Simulation summary

compound	symmetry	system	functional	remark	result
orthorhombic NiSi	Pnma, no. 62	vacancy–Au complex (V(Ni)–Au(Ni)), lowest-energy state along the hop path	GGA-PBEsol	a rival form or path lies close; not checked against measurements	lowest principal elastic dipole moment (positive sign: defect expands the lattice) 6.5 eV; intermediate eigenvalue of the elastic dipole tensor (positive for lattice expansion) 6.5 eV; P1 (elastic dipole principal values ordered P1 ≥ P2 ≥ P3, positive for dilatation of the crystal) 6.7 eV
α-Co	-	vacancy–Ta complex (V(Co)–Ta(Co)), lowest-energy state along the hop path	GGA-PBEsol	a rival form or path lies close; the same calculation in RPBE missed its lab check	lowest principal elastic dipole moment (positive sign: defect expands the lattice) -0.8 eV; intermediate eigenvalue of the elastic dipole tensor (positive for lattice expansion) 1.0 eV; P1 (elastic dipole principal values ordered P1 ≥ P2 ≥ P3, positive for dilatation of the crystal) 5.5 eV
beta-N4Si3	-	O–C complex (O(N)–C(N)), ground-state configuration in each charge state	HSE	not checked against measurements	lowest eigenvalue of the elastic dipole tensor in charge state 0 (positive for lattice expansion) -1.8 eV; intermediate eigenvalue of the elastic dipole tensor in charge state 0 (positive for lattice expansion) 5.7 eV; largest eigenvalue of the defect force-dipole tensor at charge 0 (positive when the defect expands the lattice) 6.1 eV
polar orthorhombic HfO2	Pca2_1, no. 29	C interstitial defect (C(i)), lowest-energy state along the hop path	HSE	a rival form or path lies close; not checked against measurements	minimum principal component of the elastic dipole tensor, charge state -2, Fermi level at the valence band maximum (positive for expansion) 2.5 eV; middle eigenvalue of the elastic dipole tensor, charge state -2, EF at the valence band maximum (positive for lattice expansion) 13.0 eV; highest principal component of the elastic dipole tensor, P_max (charge state -2, Fermi level at the valence band maximum, positive for expansion of the host) 25.5 eV
wurtzite AlN	P63mc	O on N's site next to interstitial N, in its lowest form at each charge	HSE	not checked against measurements	lowest eigenvalue of the elastic dipole tensor in charge state 0 (positive for lattice expansion) 7.2 eV; intermediate eigenvalue of the elastic dipole tensor in charge state 0 (positive for lattice expansion) 11.7 eV; largest eigenvalue of the defect force-dipole tensor at charge 0 (positive when the defect expands the lattice) 17.0 eV
diamond cubic Si	Fd-3m	Mo on Si's site, in its lowest form at each charge	HSE	-	minimum principal component of the elastic dipole tensor, charge state -1, Fermi level at the valence band maximum (positive for expansion) 2.0 eV; middle eigenvalue of the elastic dipole tensor, charge state -1, EF at the valence band maximum (positive for lattice expansion) 2.0 eV; highest principal component of the elastic dipole tensor, P_max (charge state -1, Fermi level at the valence band maximum, positive for expansion of the host) 4.1 eV
ZrSiO4	I41/amd	vacancy of O next to interstitial H, in its lowest form at each charge	HSE	not checked against measurements	minimum principal component of the elastic dipole tensor, charge state -1, Fermi level at the valence band maximum (positive for expansion) -7.6 eV; middle eigenvalue of the elastic dipole tensor, charge state -1, EF at the valence band maximum (positive for lattice expansion) -0.5 eV; highest principal component of the elastic dipole tensor, P_max (charge state -1, Fermi level at the valence band maximum, positive for expansion of the host) 5.8 eV
4H-CSi	-	Co interstitial defect (Co(i)), lowest-energy state along the hop path	HSE	the supercell may bias an open shell's anisotropy; not checked against measurements	lowest eigenvalue of the elastic dipole tensor in charge state 0 (positive for lattice expansion) 11.8 eV; intermediate eigenvalue of the elastic dipole tensor in charge state 0 (positive for lattice expansion) 12.3 eV; largest eigenvalue of the defect force-dipole tensor at charge 0 (positive when the defect expands the lattice) 13.6 eV